Within PET-OMat-S (machine-learned potential), SnSiGe2 (space group P3m1) is found to have a highest phonon frequency at q = 0 for the cell used in the calculation of 357.1 cm^-1 and an energy of mixing ΔE$_{mix}$ (reference states: SnSi$_3$ and SnGe$_3$, both in space group P3m1) of 12.19 meV atom⁻¹. A film with its surfaces parallel to the (110) planes of indium antimonide (about 12 Å thick) was studied in DFT-PBE, where its EA equals 3.89 eV. Within DFT-PBE, the (11-20) surface of MgAl2N2 (space group R-3m) (6.1 Å film) is found to have a calculated smallest valence-to-conduction band gap at the same k-point of 0.952 eV. A sheet of Bi2S3 (space group R-3m) (1 layer) was studied in HSE03, where its calculated smallest valence-to-conduction band gap at the same k-point equals 1.892 eV. When Bi2S3 (Pnma) is measured, the smallest direct gap is 1.7 eV (electrodeposited film). A (100)-oriented surface of InAl$_3$ (space group I4/mmm, No. 139) (8.4 Å film) was studied in PET-OMat-S (machine-learned potential), where its specific surface energy equals 0.56 J/m^2. Sn$_3$HfO$_8$ (space group C2, No. 5) was studied in hybrid DFT (HSE06), where its calculated energy gap equals 4.19 eV. Within DFT-PBEsol, Sn$_2$CdCuO$_6$ (space group R3, No. 146) is found to have an atomic volume of 12.1 Å3/atom. A (001)-oriented surface of rock-salt hafnium nitride (space group Fm$\bar{3}$m, No. 225) (6.8 Å film) was studied in DFT-PBE, where its mean NN distance equals 2.210 Å, its separation of the film's two opposite outermost atomic planes equals 4.730 Å and its shortest interatomic distance equals 2.142 Å.